According to DD-PBE0 on HSE06 geometries, Cr substituting for Si in disilicon dinitride oxide (space group Cmc21, no. 36) (charge -1, spin 3/2, about C1 symmetry, nucleus: Si with 1 O at 1.64 Å and 3 N at 1.69 to 1.74 Å, 2.99 Å from the atom with the most spin) has a net unpaired spin inside the atomic Voronoi polyhedron of 0.008 electrons.
According to binary-encounter-Bethe (BEB) theory on G0W0 levels//ωB97X-D3(BJ), gaseous SH(NMe2) (name: (dimethylamido)hydridosulfur) (remark: not checked against measurements) has a total cross section for ionization by electron impact at 70 eV of 12.6 Å², a total cross section for ionization by electron impact at 100 eV of 12.1 Å², a total cross section for ionization by electron impact at 200 eV of 9.44 Å², a total cross section for ionization by electron impact at 500 eV of 5.46 Å² and a total cross section for ionization by electron impact at 1000 eV of 3.29 Å².
According to harmonic transition-state theory on optB88-vdW//rev-vdW-DF2, the reaction Al(acac)Cl* → AlCl* + acac* on Al/Cu-terminated θ-CuAl2(101) (acac: acetylacetonate) (remark: the same calculation in rev-vdW-DF2 missed its lab check on barriers; DFT didn't follow the whole path) has a log10(k_1/s⁻¹), forward step, T = 200 °C of 1.3, a log10(k_1/s⁻¹), forward step, T = 300 °C of 3.7, a log10(k_1/s⁻¹), forward step, T = 400 °C of 5.4 and a log10 of the reverse reaction rate per site in s⁻¹ at unit coverages and 300 °C of 9.2.
At the RPBE//r2SCAN+rVV10 level, the reaction OH(surface) + HCl(g) → Cl(surface) + H2O(g) on GaN(10-10) with 4.1 × 10¹⁴ OH cm⁻² replaced by Cl, starting from one OH per top Ga and one H per top N (surface area of 0.99 nm² per cell) (remark: not checked against measurements) shows an average ΔE of reaction over the coverage range from zero to the present coverage of -0.39 eV and a mean reaction energy between 2.0 nm⁻² and this coverage of -0.35 eV.
According to HSE06-D3(BJ)//r2SCAN+rVV10, the etch step (*Ge)(*GeH)2Ge• + C2F6(g) → (*Ge)(*GeH)2GeF + CF3(CF2)(g) (the dangling bond taking F from C2F6) on (110)-oriented germanium in which every top surface atom carries one H atom (simulation cell of 1.36 nm²) (remark: its k-points omit Γ, so the gap may be too wide) has a bottom of the slab's unoccupied states relative to vacuum at the end of the step, with any evolved gas removed of -2.89 eV.
According to r2SCAN+rVV10, the etch step F2(g) → F (on a further Si) + F (on the site's neighbour Ge and the site's own Si), with the surface's Ge-Si (the named bond) parted (the first reaction of F2 near the Si-Ge back bond of (*Ge)2(*GeF)SiF; Ge in place of three of the site's Si neighbours) on F-terminated Si(100)-(2×1) (one F per dimer atom) (simulation cell of 1.18 nm²) has a dipole change Δμ per cell along the outward surface normal (adsorbed-product state minus starting surface) of -0.05 e Å.
According to r2SCAN+rVV10, initially clean rutile GeO2(110) with 8.4 adsorbed HF molecules per nm² (surface area of 1.07 nm² per cell) (remark: from a provisional projection; sensitive to the slab's thickness) has an ICOHP(H-O), mean for added H bonded to 1 O of -8.92 eV and a mean ICOBI per H–O bond, added H with 1 O neighbours of 0.70.
At the PBEsol on HSE06 geometries level, a defect pair of Al substituting for Zr and Hf substituting for Zr in baddeleyite (zirconium oxide) (charge 0, spin 1/2, about C1 symmetry, nucleus: O with 1 Al at 1.85 Å and 2 Zr at 2.04 to 2.16 Å, 2.68 Å from the atom with the most spin) (remark: a lower, rearranged state exists) shows a ¹⁷O A_iso of -5.85 MHz, a ¹⁷O anisotropic hfi parameter (A∥ − a)/2 of -11.8 MHz, a C_Q(¹⁷O) of -0.82 MHz and a net unpaired spin inside the atomic Voronoi polyhedron of 0.075 electrons.
At the HSE06 ΔSCF on r2SCAN+rVV10 geometries level, a C atom (in C10H24N3W; bonded to N and 3 C; one of 2 alike) of the adsorbed product of the step O-H* + W(NtBu)2(NMe2)2 → O-W(NtBu)2(NMe2)* + HNMe2 on hydroxylated α-Al2O3(0001) surface with 15.3 bridging OH groups per nm² (surface coverage 0.73 nm⁻²) (remark: not checked against measurements; the product may have lower forms) shows a core-level C 1s binding-energy shift (relative to C bonded to N and 3 C in gaseous W(NtBu)2(NMe2)2) of -1.32 eV.
According to r²SCAN, a defect pair of Mg substituting for Ga and Si substituting for Ga in monoclinic gallia (net charge 0, Ga site (CN = 6) + Ga site (CN = 4), symmetry C1) has an average distance between the defect Si atom and 4 neighboring O atoms of 1.649 angstrom and a net μ_spin of 0 μB.
According to ωB97M-V/SMD//B3LYP-D4, Si–Ge bond oxidation by aqueous H2O2/NH3 in the SiH(GeH3)2-GeH3 cluster model of SiGe (1 mol dm⁻³ preassociated etchant, 3 further water molecules treated explicitly, oxidation in more than one elementary step) (remark: this method missed its lab check; the change with temperature is unreliable; ωB97M-V's barriers for Ge and SiGe are far above those from measured etch rates) has a largest free energy barrier at 80 °C measured from the reactants or any preceding minimum of 93.4 kJ mol⁻¹ and a decadic logarithm of the Eyring–Polanyi rate per bond in s⁻¹ at 80 °C with the pre-formed etchant complex at 1 mol dm⁻³ of -0.9.
According to r2SCAN with HSE06 band edges, Pb on Al's site in GaAl3P4 (space group P-43m) (an ordered alloy, with the pure elements as reservoirs) (remark: not checked against measurements) has a formation energy (E_F = E_g/2) of 2.30 eV and a preferred defect charge q with the electron chemical potential at mid-gap of 1 e.
According to RPBE on r2SCAN+rVV10 geometries, an orthorhombic (Pca2_1) Hf0.5Zr0.5O2(111) ferroelectric capacitor with Ru(0001) electrodes at zero bias (6 cation planes thick, ordered alloy, hcp Ru strained to fit the film, single domain, polarization counted from cubic fluorite, with Ga in place of all the outermost cations and 1/2 O removed for each outermost cation at its top interface, at the top electrode) (remark: the same calculation in r2SCAN+rVV10 missed its lab check; an interface reacted; includes any change in the interface's bonding) has a change in electron barrier height on polarisation reversal (pointing away from the electrode minus towards it) of -0.46 eV.
According to HSE, a defect pair of Se substituting for As and a Ga vacancy in zinc-blende gallium monoarsenide (space group F-43m, no. 216) (lowest-energy configuration for each charge state) (remark: it may have changed its form) has an E_v-referenced -1/-2 charge-state transition energy at -2% biaxial strain in the (001) plane, most favourable orientation of 0.479 eV.
According to HSE, Fe substituting for Si in 3C-carborundum (space group F-43m, no. 216) (3C polytype, charge 0, spin 2, about C3v symmetry, nucleus: C with 4 Si at 1.88 to 1.89 Å, 4.76 Å from the atom with the most spin, mean of 6 alike) (remark: may be spin-contaminated) has a ¹³C hyperfine A-tensor eigenvalue closest to zero of 2.04 MHz, a principal ¹³C hyperfine coupling constant of intermediate magnitude of 2.08 MHz, a ¹³C hyperfine principal value A_zz (largest in magnitude) of 3.65 MHz and a core-polarization contribution to the ¹³C isotropic hyperfine coupling constant of -0.35 MHz.
According to r²SCAN, an O atom (bonded to 4 In; 2.80 Å from the defect) at interstitial H (charge -1; as H on metal; nearest metals In at 2.0 Å, In at 2.1 Å, In at 2.4 Å, In at 2.8 Å and In at 3.3 Å) in amorphous In2O3 (remark: such values missed their lab check; a learned potential made the glass; usually not the lowest form at this charge) has a ¹⁷O quadrupole coupling constant (C_Q) of -2.85 MHz and a η_Q of 0.87.
At the r2SCAN on HSE06 geometries level, Co substituting for Hf in zircon-type hafnium(IV) silicate (charge -3, spin 1, about C2v symmetry, nucleus: O with 1 Si at 1.59 Å, 1 Hf at 2.11 Å and 1 Co at 2.27 Å, 2.27 Å from the atom with the most spin, mean of 2 alike) shows a C_Q(¹⁷O) of -2.66 MHz and a net unpaired spin inside the atomic Voronoi polyhedron of 0.012 electrons.
At the HSE level, interstitial O near the interface of Al2SiO5 on GaN(0001) (1.3 Å into the amorphous Al2SiO5 from interface 2, the N face, (000-1), of GaN against Al2SiO5, bonded to 2 Al + 1 Si at charge +2, bonded to 3 Al at charge -2) (remark: one site in one model; its depth differs with its charge) shows a total spin moment in charge state -2 of 0.00 μB, an O–Al bond length, the shortest bond of the O atom, in charge state -2 of 1.794 angstrom and an IAO charge on the oxygen atom (q = -2) of -0.91 e.
According to r²SCAN, an O atom (bonded to 4 In; to 3 In without the defect; 2.70 Å from the defect) at interstitial H (charge -1; as H on metal; nearest metals In at 1.8 Å, In at 2.2 Å, In at 2.8 Å, Ga at 3.6 Å and In at 3.6 Å) in a-In–Ga–Zn–O with cation ratio In:Ga:Zn = 3:1:1 (remark: such values missed their lab check; a learned potential made the glass; the structure isn't a minimum in HSE06; usually not the lowest form at this charge; includes a lasting rearrangement of the glass) has a ¹⁷O quadrupole coupling constant (C_Q) of 6.02 MHz and a η_Q of 0.56.
According to RPBE ΔSCF on r2SCAN+rVV10 geometries, a surface Ta atom (bonded to H and 10 Ta; level with the adsorbate-free surface's top heavy atom) beside the adsorbed product of the step Hf(NMe2)4 → Hf(NMe2)3* + NMe2* on bare Ta(110) (coverage 0.81 per nm²) (remark: its lab check passed, but had no case like this; the product may have lower forms) has a Ta 4f7/2 binding energy (referenced to the Fermi level, calibrated to one measured line) of 21.89 eV and a Ta 4f7/2 binding energy shift relative to the substrate peak of 0.32 eV.
According to HSE06 ΔSCF on r2SCAN geometries, a Ga atom (neighbours O at 1.84, 1.92, 1.95 and 2.11 Å; H at 1.66 Å; nearest metal Ga at 2.86 Å; 1.66 Å from the defect) at interstitial H (charge -1; as H on metal; nearest metals Ga at 1.7 Å, Zn at 1.9 Å, Ga at 2.5 Å, Ga at 2.6 Å and Ga at 3.2 Å) in a-In–Ga–Zn–O with cation ratio In:Ga:Zn = 1:4:1 (remark: not checked against measurements; a learned potential made the glass; usually not the lowest form at this charge; without the cell's charged background, about 0.2 eV higher per unit of positive charge) has a gallium 2p core-level binding energy minus its mean value in the film without defects of -0.57 eV.
According to r2SCAN+rVV10//rev-vdW-DF2, the reaction SiHCl* → SiH* + Cl* on Co/Si-terminated CoSi2(110) (remark: the same calculation in rev-vdW-DF2 missed its lab check) has a forward barrier E_a,fwd, referenced to the adsorbed reactant of 0.28 eV.
At the DLPNO-CCSD(T)/CBS//B3LYP-D4 plus ωB97M-V/SMD solvation level, the conversion of Si(OH)(NH2)2(N(SiH3)2) and H2O2 into Si(OH)(NH2)2(OOH) and SiH3(NHSiH3) in water (non-ionized species at 1 mol·L⁻¹ in pure water, solvent not modeled explicitly) (remark: checked against only a few measurements) shows a G(products) − G(reactants) at 25 °C of -21.6 kJ mol⁻¹.
According to r2SCAN+rVV10, the reaction Si-O + HBr → Si-Br + H-O of one molecule with one Si-O bond in BPSG oxide with atomic ratios B/Si = 3/14 and P/Si = 2/14 (simulation cell Si28B6P4O75) (at one 1.62 Å bond selected for a low transition-state energy, attacked Si coordinated by 4 O, leaving O by 1 B and 1 Si, Si–O–B angle 123°) (remark: the glass is a bond-switching model) has a calculated Γ-point band gap of the cell before the molecule is introduced of 5.61 eV, a calculated band gap E_g of the simulation cell (Γ point, pre-reactive complex) of 5.58 eV and a calculated Γ-point band gap of the product supercell of 4.75 eV.